Simulation summary

| crystal | symmetry | theory | remark | energy of mixing from KNaGeAs2 and KNaSiAs2 in the Ima2 structure [meV/atom] |
|---|---|---|---|---|
| K₄Na₄Si₃GeAs₈ | C2 | PBEsol | doubtful: it includes the strain energy of another functional's geometry | 0.512 |
| K₄Na₄SiGe₃As₈ | C2 | PBEsol | doubtful: it includes the strain energy of another functional's geometry | 0.562 |